Computed values

Ti5NbCo4 (110) (P4/mmm, #123), 8.3 Å thick layer by PBEsol => specific surface energy 2.06 J/m2
LaAu2GaSn (100) (P4/nmm, #129), 6.8 Å thick layer by r²SCAN+SOC => specific surface energy 1.03 J/m2
TiTa8 (100) (I4/mmm, #139), 9.8 Å thick layer by SOGGA (remark: doubtful: it includes the strain energy of another functional's geometry) => specific surface energy 2.86 J/m2
TaRh2 (001) (Cmcm, #63), 9.7 Å thick layer by r²SCAN+D3(BJ)-ATM+SOC => specific surface energy 2.93 J/m2
FrNaH2 (P4/nmm), (100) surface, 13.5 Å film by PET-MAD-S 1.6 (machine-learned potential) => specific surface energy 0.18 J/m2
InBi (11-20) (P-6m2, #187), 12.0 Å thick layer by HSE06 (remark: doubtful: it includes the strain energy of another functional's geometry) => specific surface energy 0.39 J/m2
Ti2As (001) (Pnma, #62), 16.3 Å thick layer by r²SCAN => specific surface energy 1.85 J/m2
MgCoO3 (R-3), (0001) surface, 9.0 Å film by r²SCAN => specific surface energy 0.95 J/m2
Nb2Si (101) (I4/mcm, #140), 3.9 Å thick layer by HSE06 (remark: doubtful: it includes the strain energy of another functional's geometry) => specific surface energy 2.43 J/m2
Ti6NO2 (11-20) (P-31m, #162), 7.7 Å thick layer by PBEsol => specific surface energy 2.83 J/m2
Nb3IrPt2 (110) (P4/mmm, #123), 7.9 Å thick layer by r²SCAN => specific surface energy 2.69 J/m2
BeHfSi (11-20) (P6_3/mmc, #194), 7.4 Å thick layer by GAM => specific surface energy 2.97 J/m2
AgSn2As3 (010) (Cc, #9), 19.2 Å thick layer by PBEsol => specific surface energy 0.55 J/m2
Ta2NbRu2Cu (P4mm), (110) surface, 4.3 Å film by HSE06 (remark: doubtful: it includes the strain energy of another functional's geometry) => specific surface energy 2.31 J/m2
CaRu2Ga3 (110) (Cmcm, #63), 6.0 Å thick layer by PBEsol => specific surface energy 1.48 J/m2
Co2ZnAl3 (P4/mmm), (110) surface, 8.1 Å film by SevenNet-0 (machine-learned potential) => specific surface energy 1.50 J/m2
NbRh8 (I4/mmm), (001) surface, 7.6 Å film by PBEsol => specific surface energy 2.90 J/m2
TaNbWSi6 (Fmm2), (110) surface, 8.0 Å film by mBEEF (remark: doubtful: it includes the strain energy of another functional's geometry) => specific surface energy 2.29 J/m2
HoPd2Si2 (100) (I4/mmm, #139), 4.1 Å thick layer by PET-OMat-S (machine-learned potential) => specific surface energy 1.39 J/m2
Li3OsO4 (010) (C2/m, #12), 5.8 Å thick layer by SevenNet-l3i5 (machine-learned potential) (remark: not the ground state) => specific surface energy 1.06 J/m2
V4Fe5Al (110) (P4/mmm, #123), 6.0 Å thick layer by MACE-MPA-0 (machine-learned potential) => specific surface energy 2.29 J/m2
RbI3 (001) (Pnma, #62), 14.7 Å thick layer by LDA (remark: doubtful: it includes the strain energy of another functional's geometry) => specific surface energy 0.14 J/m2
TiNb2Mo (F-43m), (110) surface, 6.8 Å film by mBEEF (remark: doubtful: it includes the strain energy of another functional's geometry) => specific surface energy 2.18 J/m2
Cd5ZnSe6 (P31m), (10-10) surface, 12.8 Å film by PBEsol => specific surface energy 0.31 J/m2
Mn5ZnGa4 (P4/mmm), (101) surface, 7.9 Å film by PET-OMat-S (machine-learned potential) => specific surface energy 1.56 J/m2
UOs2 (P63/mmc), (10-10) surface, 14.0 Å film by HSE06 (remark: doubtful: it includes the strain energy of another functional's geometry) => specific surface energy 2.68 J/m2
CsGeBiBr6 (P312), (11-20) surface, 3.6 Å film by HSE06 (remark: doubtful: it includes the strain energy of another functional's geometry) => specific surface energy 0.11 J/m2
CsRbPb2Bi2 (010) (Imm2, #44), 10.5 Å thick layer by N12 (remark: doubtful: it includes the strain energy of another functional's geometry) => specific surface energy 0.13 J/m2
AcLaS4 (010) (Cm, #8), 7.7 Å thick layer by r²SCAN => specific surface energy 0.65 J/m2
Sr2MgBi2 (110) (Cmc2_1, #36), 4.7 Å thick layer by r²SCAN => specific surface energy 0.60 J/m2
FePt2Au (R-3m), (11-20) surface, 4.1 Å film by r²SCAN => specific surface energy 1.83 J/m2
Ca5Ag (110) (P4/mmm, #123), 5.3 Å thick layer by PBEsol => specific surface energy 0.54 J/m2